We ran r2SCAN meta-GGA on RbIn$_4$ (I4/mmm, No. 139) and found that its DOS near E$_F$ (about ±0.4 eV) is 0.336 states/eV per atom.
We ran DFT (PBEsol) on WCoPt (Imm2, No. 44) and found that its DOS near E$_F$ (about ±0.4 eV) is 0.885 states/eV per atom.
When the neutral Pd vacancy ($\mathrm{V_{Pd}}$) (site 2 of 3) in Pd$_5$In$_6$ (C2/m, No. 12) (33-atom cell) is calculated with DFT (PBEsol), the DOS near E$_F$ (about ±0.4 eV) is 0.352 states/eV per atom.
We ran HSEsol on BaCa$_2$RuFe$_2$O$_9$ (P3m1, No. 156) and found that its DOS near E$_F$ (about ±0.4 eV) is 0.074 states/eV per atom, its spin polarisation near the Fermi level is 89.24 % and its maximum local spin moment is 3.879 μ_B.
We ran HISS on a Lu dopant on a Rh site ($\mathrm{Lu_{Rh}}$) in Ti$_2$Rh (I4/mmm, No. 139) (1 in 9) and found that its DOS near E$_F$ (about ±0.4 eV) is 0.485 states/eV per atom.
When a neutral C interstitial ($\mathrm{C_{i}}$) in HfTa$_3$Si$_2$ (Fmm2, No. 42) (36-atom cell) is calculated with r2SCAN meta-GGA, the DOS near E$_F$ (about ±0.4 eV) is 0.480 states/eV per atom.
We ran DFT-LDA on the neutral Cu vacancy ($\mathrm{V_{Cu}}$) (site 2 of 3) in LaNi$_6$Cu$_6$ (C2/m, No. 12) (26-atom cell) and found that its DOS near E$_F$ (about ±0.4 eV) is 0.918 states/eV per atom.
We ran HSE12 on Nb$_8$CN$_3$ (P-3m1, No. 164) and found that its DOS near E$_F$ (about ±0.4 eV) is 0.308 states/eV per atom.